DFT results

crystal	space group	system	method	remark	result
Cu<sub>3</sub>K<sub>3</sub>Nb<sub>2</sub>Se<sub>8</sub>	#15	interstitial hydrogen	r2SCAN+rVV10, against HSE06's band edges	-	depth ΔE of the deepest defect level from the closer of E<sub>c</sub> and E<sub>v</sub> 1.17 eV; donor level below the CBM 1.17 eV; acceptor ionization energy 1.25 eV
LiAlSe2	Pna2_1	As substitutional on Se (As_Se)	r2SCAN, against HSE06's band edges	-	depth ΔE of the deepest defect level from the closer of E<sub>c</sub> and E<sub>v</sub> 1.78 eV; donor level below the CBM 3.27 eV; dopant acceptor level above the valence band maximum 1.78 eV
NbO<sub>9</sub>RbS<sub>2</sub>	#62	substitutional phosphorus on the sulfur site	r2SCAN, against HSE06's band edges	-	depth ΔE of the deepest defect level from the closer of E<sub>c</sub> and E<sub>v</sub> 1.41 eV; acceptor ionization energy 1.41 eV; defect capture barrier E<sub>b</sub> (classical) 0.66 eV
Ba<sub>3</sub>N<sub>3</sub>RbTe<sub>3</sub>	#10	interstitial hydrogen	r2SCAN, against HSE06's band edges	-	depth ΔE of the deepest defect level from the closer of E<sub>c</sub> and E<sub>v</sub> 1.12 eV; donor level below the CBM 1.12 eV; acceptor ionization energy 1.27 eV
Lu<sub>2</sub>PbSe<sub>4</sub>	#62	interstitial hydrogen	r2SCAN+rVV10, against HSE06's band edges	-	depth ΔE of the deepest defect level from the closer of E<sub>c</sub> and E<sub>v</sub> 0.96 eV; H<sub>i</sub> donor level below the CBM 0.96 eV; acceptor ionization energy 1.39 eV; E<sub>f</sub>(H_i⁺) at the VBM referenced to H<sub>2</sub>(g) 0.36 eV
Rb3Sb2Cl9	P-3m1	S on Cl's site	r2SCAN+rVV10, against HSE06's band edges	-	depth ΔE of the deepest defect level from the closer of E<sub>c</sub> and E<sub>v</sub> 0.59 eV; donor level below the CBM 2.40 eV; dopant acceptor level above the valence band maximum 0.59 eV
I<sub>6</sub>Na<sub>2</sub>Zr	#148	substitutional tellurium on the iodine site	r2SCAN+rVV10, against HSE06's band edges	-	depth ΔE of the deepest defect level from the closer of E<sub>c</sub> and E<sub>v</sub> 1.26 eV; donor level below the CBM 1.85 eV; acceptor ionization energy 1.26 eV
spinel CdSc<sub>2</sub>Se<sub>4</sub>	-	interstitial hydrogen	r2SCAN+rVV10, against HSE06's band edges	-	depth ΔE of the deepest defect level from the closer of E<sub>c</sub> and E<sub>v</sub> 0.04 eV; donor level below the CBM 0.04 eV; acceptor level of interstitial hydrogen above the valence-band maximum 1.31 eV
AgSe3I	Pmna	H in an interstitial position	r2SCAN+rVV10, against HSE06's band edges	-	depth ΔE of the deepest defect level from the closer of E<sub>c</sub> and E<sub>v</sub> 1.07 eV; donor level below the CBM 1.13 eV; acceptor level of interstitial hydrogen above the valence-band maximum 1.07 eV
spinel Al<sub>2</sub>CdSe<sub>4</sub>	-	substitutional arsenic on the selenium site	r2SCAN, against HSE06's band edges	-	depth ΔE of the deepest defect level from the closer of E<sub>c</sub> and E<sub>v</sub> 0.89 eV; dopant acceptor level above the valence band maximum 0.89 eV
ErNaSe<sub>2</sub>	#166	interstitial hydrogen	r2SCAN, against HSE06's band edges	4f levels left out	depth ΔE of the deepest defect level from the closer of E<sub>c</sub> and E<sub>v</sub> 1.29 eV; donor level below the CBM 1.29 eV; acceptor ionization energy 1.42 eV
K2TiS3	C2/c	interstitial H	r2SCAN+rVV10, against HSE06's band edges	-	depth ΔE of the deepest defect level from the closer of E<sub>c</sub> and E<sub>v</sub> 0.69 eV; H<sub>i</sub> donor level below the CBM 0.69 eV
6R-I<sub>2</sub>Pb	#166	interstitial hydrogen	r2SCAN+rVV10, against HSE06's band edges	-	depth ΔE of the deepest defect level from the closer of E<sub>c</sub> and E<sub>v</sub> 1.43 eV; donor level below the CBM 1.52 eV; acceptor level of interstitial hydrogen above the valence-band maximum 1.43 eV
spinel MgSc<sub>2</sub>Se<sub>4</sub>	-	interstitial hydrogen	r2SCAN, against HSE06's band edges	-	depth ΔE of the deepest defect level from the closer of E<sub>c</sub> and E<sub>v</sub> 0.51 eV; H<sub>i</sub> donor level below the CBM 0.51 eV; acceptor ionization energy 1.52 eV
BrIPb	#62	interstitial hydrogen	r2SCAN+rVV10, against HSE06's band edges	-	depth ΔE of the deepest defect level from the closer of E<sub>c</sub> and E<sub>v</sub> 1.26 eV; donor level below the CBM 1.26 eV; acceptor level of interstitial hydrogen above the valence-band maximum 1.99 eV
K2PtCl6-type I<sub>6</sub>Rb<sub>2</sub>Zr	-	interstitial hydrogen	r2SCAN+rVV10, against HSE06's band edges	-	depth ΔE of the deepest defect level from the closer of E<sub>c</sub> and E<sub>v</sub> 0.99 eV; donor level below the CBM 0.99 eV; acceptor ionization energy 1.55 eV